Within r²SCAN, MgO₃Zr (space group R3c, no. 161) is found to have a ΔHf of -3.4 eV atom⁻¹. AsGa₃InSb₃ (space group P6₃mc, no. 186) was studied in HSE06, where its theoretical band-gap energy equals 0.3 eV.